DFT results

| Crystal | Case | Theory | Remark | ⁷¹Ga QCC (C_Q) [MHz] |
|---|---|---|---|---|
| amorphous Ga-Zn oxide (Ga:Zn = 5:1) | Ga atom (bonded to 5 O; 3.36 Å from the defect) at an O vacancy holding one H (charge -1; as H on metal; the missing O was bonded to 3 Ga; nearest metals Ga at 1.6 Å, Ga at 2.1 Å, Ga at 2.2 Å, Zn at 3.2 Å and Ga at 3.6 Å) | LAK on r2SCAN geometries | such values missed their lab check; a learned potential made the glass; metals trap two of the electrons | 11.3 |